crystal, space group, case, theory, remark, result
Ba3As2P, P-62m, electrons in the conduction band, r2SCAN with spin–orbit coupling, "The undoped crystal's own electrons and holes change the coefficient by 10 μV/K or more up to 10¹⁸ per cm³ at 600 K and up to 10¹⁹ at 900 K, and the second set's often at heavier doping and lower temperature too. Those values hang on the gap, and on giving electrons and holes the same relaxation time. r2SCAN usually makes a gap too narrow. HSE06 gives these bands a gap of 0.91 eV", Seebeck coefficient at 300 K (doping 1e+18 per cm³) -398 μV/K; Seebeck coefficient at 300 K (doping 1e+19 per cm³) -209 μV/K; Seebeck coefficient at 300 K (doping 1e+20 per cm³) -74 μV/K; Seebeck coefficient at 300 K (doping 1e+21 per cm³) -25 μV/K
strontium orthoplumbate (Sr2PbO4), Pbam, electrons in the conduction band, HSE06 with spin–orbit coupling, -, Seebeck coefficient at 900 K (doping 1e+18 per cm³) -522 μV/K; Seebeck coefficient at 900 K (doping 1e+19 per cm³) -326 μV/K; Seebeck coefficient at 900 K (doping 1e+20 per cm³) -147 μV/K
MgFeSi2O6, C2/c, -, r2SCAN+U, -, net magnetic moment 0.00 μB per atom
BaNi2Al9, P6/mmm, -, r2SCAN meta-GGA, -, plasma energy 4.1 eV; root mean square Fermi speed 0.58 ×10⁶ m/s; states of both spins at Fermi level 0.34 per eV per atom; electron phonon coupling lambda 0.42; transport electron phonon coupling 0.39; phonon energy below which half of the transport coupling lies 23 meV